DFT results

the reaction MoO(OH)Br2* → MoOBr2* + OH* on Mo(111) by harmonic transition-state theory on rev-vdW-DF2 (remark: this method missed its lab check on barriers) => log10 of the forward rate coefficient in s⁻¹ at 200 °C 9.8, log10 of the forward rate coefficient in s⁻¹ at 300 °C 10.3, log10 of the forward rate coefficient in s⁻¹ at 400 °C 10.7, log10 kb (s⁻¹ per site, unit coverages) at 300 °C 7.7
H transfer from adsorbed HCOOH to adsorbed acac, giving Hacac* + HCOO*, on Ru(10-11), Hacac: acetylacetone (enol), acac: acetylacetonate by harmonic transition-state theory on optB88-vdW//rev-vdW-DF2 (remark: the same calculation in rev-vdW-DF2 missed its lab check on barriers) => log10(kf/s⁻¹) at 200 °C, per site at unit coverages 12.0, log10(kf/s⁻¹) at 300 °C, per site at unit coverages 12.5, log10(kf/s⁻¹) at 400 °C, per site at unit coverages 12.9, log10 kb (s⁻¹ per site, unit coverages) at 300 °C 9.2